| Formula | Symmetry | Functional | Bulk elastic modulus [GPa] |
|---|---|---|---|
| BaCu2Al3 | P6/mmm | r2SCAN+rVV10 | 77 |
| Mo<sub>3</sub>RbSe<sub>3</sub> | #176 | r2SCAN | 33 |
| Bi<sub>2</sub>Rh<sub>3</sub>Sn | #63 | r2SCAN | 134 |
| Ca<sub>2</sub>P<sub>2</sub>Sr | #164 | r2SCAN | 44 |
| As<sub>6</sub>Ca<sub>5</sub>In<sub>2</sub> | #55 | r2SCAN | 51 |
| Cu2SnSe2S | Cc | r2SCAN+rVV10 | 70 |
| Pt<sub>2</sub>ScSi | #62 | r2SCAN | 183 |
| AlIn<sub>2</sub>P<sub>3</sub> | #119 | r2SCAN | 75 |